Calculated properties

| crystal | space group | system | method | result |
|---|---|---|---|---|
| gaseous Ga(acac)2⁻ | - | singlet, rearranged, anion of: bis(acetylacetonato)gallium | ωB97X-D3(BJ) | shortest Ga-O distance 2.067 Å |
| gallium(III) oxide | C2/m | β-Ga₂O₃ prototype, setting b < c < a, β = 104°, shear in the (100)[011] slip system, other σij = 0 | DFT (r2SCAN) | shortest Ga-O distance (among the unstrained crystal's neighbours, at the highest stress) 1.84 Å; longest Ga-O distance (among the unstrained crystal's neighbours, at the highest stress) 2.19 Å |